With GGA-PBEsol, we obtain for a (110) slab of tetragonal ZnIr<sub>2</sub>Sc<sub>3</sub> [#123] (4.5 Å film) a surface energy of 1.56 J/m2. With HSEsol, we obtain for a (100) slab of tetragonal PtFe<sub>2</sub>Ta [#119] (5.6 Å film) (remark: doubtful: it includes the strain energy of another functional's geometry) a surface energy of 2.69 J/m2. With TM, we obtain for a (101) slab of rutile MgF<sub>2</sub> (12.8 Å film) (remark: doubtful: it includes the strain energy of another functional's geometry) a surface energy of 0.97 J/m2. With r²SCAN, we obtain for a (001) slab of monoclinic In<sub>3</sub>Pd<sub>2</sub>Sr<sub>2</sub> [#12] (7.0 Å film) a surface energy of 0.92 J/m2.